Simulation summary

Task: estimate the PBEsol result for the (11-20) surface of MnFe (P-6m2) (4.9 Å film) (remark: doubtful).
Answer: net magnetic moment 0.33 μB per atom

Task: estimate the PBEsol result for half-Heusler HoAuPb.
Answer: net magnetic moment 1.22 μB per atom

Q: What does PBEsol+SOC give for a (100)-oriented surface of ZrMn2P2 (I4/mmm) (3.8 Å film)?
A: The net magnetic moment is 0.24 μB per atom.

Task: estimate the PBEsol result for a (11-20)-oriented surface of Cr2TaNbC4 (R-3m) (7.7 Å film).
Answer: net magnetic moment 0.14 μB per atom

Q: What does HSE06 give for a (010)-oriented surface of Na2CrF4 (P2_1/c) (14.0 Å film)?
A: The net magnetic moment is 0.57 μB per atom.

Q: What does r2SCAN give for a (100)-oriented surface of FePd8 (I4/mmm) (8.2 Å film)?
A: The net magnetic moment is 0.73 μB per atom.

Q: What does PBEsol give for a (10-10)-oriented surface of MgZn2-type Mg2Eu (5.4 Å film)?
A: The net magnetic moment is 2.47 μB per atom.

Q: What does MS-PBEl give for Ca2CoMoO6 (I4/m)?
A: The net magnetic moment is 0.10 μB per atom.

Q: What does r2SCAN give for MnNi2S6 (C2/m)?
A: The net magnetic moment is 0.33 μB per atom.

Task: estimate the PBEsol result for a (010)-oriented surface of TiTaO4 (P2_1/c) (9.4 Å film).
Answer: net magnetic moment 0.00 μB per atom

Task: estimate the r2SCAN+rVV10 result for a (110)-oriented surface of beta-cobalt pyrophosphate (10.0 Å film).
Answer: net magnetic moment 0.55 μB per atom

Q: What does vdW-DF-C09 give for a (001)-oriented surface of Cs2VF4 (I4/mmm) (21.9 Å film) (remark: not the ground state)?
A: The net magnetic moment is 0.43 μB per atom.

Q: What does PBEsol give for a (010)-oriented surface of CaIrO4 (P2_1/c) (10.3 Å film) (remark: doubtful: the cell isn't fully relaxed)?
A: The net magnetic moment is 0.12 μB per atom.

Q: What does PBEsol give for a (11-20)-oriented surface of Co4PdNi (P3m1) (7.6 Å film)?
A: The net magnetic moment is 1.32 μB per atom.

Task: estimate the r2SCAN result for HfMnIrRh (F-43m).
Answer: net magnetic moment 1.24 μB per atom

Task: estimate the PBEsol result for K2AuCoO4 (Amm2).
Answer: net magnetic moment 0.25 μB per atom